hybrid DFT (HSE06) run on AgPt2Zr in #139 (remark: without LO-TO splitting) finished: highest-frequency Γ mode without LO–TO splitting = 201 cm-1
hybrid DFT (HSE06) run on C54 Al2Ru, uniaxially strained by +1.5% along [010] finished: calculated direct band gap = 1.725 eV, ΔE vs. the undeformed cell = 2.941 meV per atom, uniaxial normal stress (compression negative) = 4.537 GPa
rVV10 run on SbGaSSe2 in R3m finished: heat of formation = -0.4 eV atom⁻¹
HSE06+BSE run on ordered HgMo0.5W0.5O4 in #5 finished: lowest direct exciton binding energy = 0.674 eV, BSE refractive index at 589 nm = 2.353
hybrid DFT (HSE06) run on MgPbSn2Te4 in #10 (remark: doubtful: the gap is so narrow that the bands may be inverted) finished: hole effective mass mh* harmonically averaged over directions = 0.064 mₑ
vdW-DF2 run on YCoH6 in R-3m finished: lowest zone-center optical phonon frequency (negative if imaginary) = 76.29 cm-1
SCAN+rVV10 run on AgSbSn in #38 (remark: doubtful: it includes the strain energy of another functional's geometry) finished: heat of formation = 0.1 eV atom⁻¹
DFT (r2SCAN) run on AgBa2O4 in #139 finished: electronic DOS in a window of about ±0.2 eV centered on the Fermi energy = 0.104 states/eV per atom
DFT (PBEsol) run on TaFePtPd in I-4m2, +2% biaxial strain in the (001) plane, other dimensions held finished: calculated band gap Eg = 0.0 eV
AM05 run on Au4Ti in #87, +2.4% (110) biaxial strain finished: lowest zone-center optical phonon frequency (negative if imaginary) = 83.17 cm-1
HSE06+D3 run on ordered Hf0.25Zr0.75Br2 in #160 finished: average volume per atom = 25 Å³/atom
SevenNet-0+D3(BJ) (machine-learned potential) run on ordered BiSbSTe1.5Se0.5 in #8 finished: shear modulus (VRH average) = 10.93 GPa, VRH Young's modulus = 29.85 GPa, highest Γ-point phonon frequency of the simulation cell = 221.8 cm-1, mixing enthalpy with respect to Cm BiSbSTe2 and Cm BiSbSSe2 = 9.900 meV per atom, Poisson's ratio (Voigt–Reuss–Hill average) = 0.366